DFT-PBEsol predicts that Mo6US8 in R-3 (+3% biaxial strain in (10-10), no Poisson relaxation) (remark: doubtful: the result may have an error that comes from the set-up or the analysis) has a maximum site-projected spin moment of 2.152 μB.